Computed values

## ZrCo4Al (F-43m)
DFT-r2SCAN results
ΔHf: -0.26 eV/atom